| Formula | System | Method | Remark | Result |
|---|---|---|---|---|
| S at the Σ3 (110) twist grain boundary in bcc Mo | most stable site, one solute atom per 0.84 nm² | r2SCAN | - | closest S-Mo separation at the solute atom 2.52 Å; S solute charge from Bader analysis -1.09 e; Voronoi volume of the S solute 15.1 Å3 |
| substitutional S on Si sites at the MoSi$_2$(110)/TiN(111) interface (tetragonal MoSi$_2$, N-terminated TiN) | preferred site, area per solute 0.71 nm², surface cell ratio 4:9, relative rotation 0.1°, residual TiN strain 0.9% / 0.6% | r2SCAN | an idealized interface, with no sites tried inside the TiN | closest S-Mo separation at the solute atom 2.53 Å; closest S-Si separation at the solute atom 2.56 Å; closest S-N separation at the solute atom 3.49 Å; S solute charge from Bader analysis -0.81 e; Voronoi volume of the S solute 17.4 Å3 |